[r2SCAN+rVV10] CsMnAs (space group P4/nmm): magnetic moment per atom = 0.0 μB/atom
[r2SCAN with HSE06 band edges] quartz-type boron arsenate (space group P3_121), oxygen vacancy (V(O)), site 6c at 0.13 0.72 0.29 (remark: further charges may be stable): zero-phonon line (ZPL) for electron capture at q = +2 = 4.09 eV, reorganization energy for electron capture by the q = +2 defect = 2.47 eV, mean phonon energy of the q → q − 1 electron-capture transition with q = +2 = 52 meV, configuration-coordinate crossing-point barrier for electron capture by the +2 charge state = 0.26 eV, peak photon energy emitted if electron capture by the +2 charge state is radiative = 1.62 eV, emission bandwidth at 300 K for electron capture by a center of charge +2 = 0.96 eV
[DFT (r2SCAN)] Sc6FeTe2 (space group P-62m), (0001) facet, top layer Sc3Fe, then Sc3Te2 and, on the other side, top layer Sc3Te2, then Sc3Fe: γ_avg = 1.26 J/m², mean tensile surface stress averaged over in-plane directions = 0.7 N/m
[r2SCAN+rVV10 with HSE06 band edges] rocksalt rubidium hydride (space group Fm-3m), dysprosium substituting for rubidium (Dy(Rb)), in equilibrium with the phases into which the crystal would decompose (remark: further charges may be stable): E_form at the VBM (q = +2) = -3.36 eV, E_form at the VBM (q = +1) = -0.69 eV, E_form at the VBM (q = 0) = 2.91 eV
[DFT (r2SCAN)] MnSi4P4 (space group P1), (010) facet, top layer Si, then P and, on the other side, top layer P, then Si: γ_avg = 1.37 J/m², mean tensile surface stress averaged over in-plane directions = 2.7 N/m
[hybrid DFT (HSE06)] TiVO3 (space group R-3), (01-12) facet, top layer O, then O and TiV, from the bulk band edges: electron affinity χ = 2.6 eV
[DFT (r2SCAN)] Sr4Ti3IrO12 (space group P4/m), (100) surface, ending in 2 O over Sr2Ti2O2 and, on the other side, ending in 2 O over Sr2TiIrO2: γ_avg = 1.32 J/m², mean tensile surface stress averaged over in-plane directions = 0.6 N/m
[DFT (r2SCAN)] orthorhombic ZnGeN2 (space group Pna21), (110) surface, ending in ZnN over Zn: specific surface energy = 2.4 J/m²